GGA-PBE predicts that a neutral Ta interstitial in Ta (Im-3m, no. 229) (32-atom simulation cell) has a density of states within about 0.4 eV of the Fermi level of 1.063 states/eV per atom. HSE06@PBE predicts that GaY2N3 (P3m1) has a calculated widest gap near the Fermi level of 1.950 eV and a calculated gap between filled and empty levels of 1.950 eV. r²SCAN gives a neutral Ti vacancy in C54 TiSi<sub>2</sub> (36-atom simulation cell) a density of states within about 0.4 eV of the Fermi level of 0.382 states/eV per atom. PBE0@PBE gives the (11-20) surface of In2AlP2As (P3m1) (6.2 Å film) a calculated smallest direct gap of 2.160 eV. PW91 predicts that the (001) surface of NiAl2 (Immm) (16.0 Å film) has a calculated band gap of 0.00 eV. GGA-PBEsol gives the (111) surface of Fe (Fm-3m) (15.7 Å film) (remark: doubtful) a density of states within about 0.2 eV of the Fermi level of 1.806 states/eV per atom. PBE+D3 predicts that the (10-10) face of wurtzite GaP (P6<sub>3</sub>mc, no. 186) (film thickness 16.6 Å) (remark: doubtful: it includes the strain energy of another functional's geometry) has a surface energy of 0.86 J/m². Measurements on GaP (F-43m) find a surface energy of 0.94 J/m² ((110) face, fracture energy, fracture experiments). GGA-PBE predicts that Sn<sub>2</sub>SiC (R3m, no. 160) has a density of states within about 0.4 eV of the Fermi level of 0.207 states/eV per atom. GGA-PBEsol predicts that the (010) face of SnInPt (Pmmn, no. 59) (film thickness 6.8 Å) has a surface energy of 0.91 J/m². LAK predicts that the (10-10) face of wurtzite AlAs (P6<sub>3</sub>mc, no. 186) (film thickness 10.4 Å) (remark: doubtful: it includes the strain energy of another functional's geometry) has a surface energy of 0.79 J/m². PW91 predicts that substitutional W on the Zr site in TiZr<sub>2</sub>HfN<sub>4</sub> (P4/mmm, no. 123) (12.5% W doping) has a density of states within about 0.4 eV of the Fermi level of 0.384 states/eV per atom. PET-OMAD-S (machine-learned potential) predicts that L10 PdAu (P4/mmm) has an energy of mixing from Pd and Au in the Fm-3m structure of -85.65 meV/atom. GGA-PBEsol gives AlCo<sub>2</sub>Ti (P4/mmm, no. 123) a volume of 12.0 Å³ per atom. GGA-PBE gives substitutional Sb on the S site (next to 3 Sn) in Sn<sub>3</sub>MoS<sub>8</sub> (R-3m, no. 166) (1 out of 16) (remark: doubtful: the average over energy may be far from the value at the Fermi level itself, and can even change the other way) a density of states within about 0.4 eV of the Fermi level of 0.367 states/eV per atom. LDA predicts that the (001) surface of rutile GeO2 (P42/mnm) (4.3 Å film) has an ionization energy of 7.20 eV. GGA-PBE gives the (11-20) face of PdFe (P-6m2, no. 187) (film thickness 5.4 Å) a surface energy of 1.55 J/m².